[DFT (r2SCAN)] beryllium in No. 194, [10-10] tensile deformation with full transverse and shear relaxation: length of the most stretched Be–Be bond at 12.5% tensile strain = 2.479 Å, length of the most stretched Be–Be bond at 15% tensile strain = 2.522 Å, length of the most stretched Be–Be bond at 17.5% tensile strain = 2.565 Å, length of the most stretched Be–Be bond at 20% tensile strain = 2.607 Å, length of the most stretched Be–Be bond at 22.5% tensile strain = 2.650 Å, length of the most stretched Be–Be bond at 25% tensile strain = 2.693 Å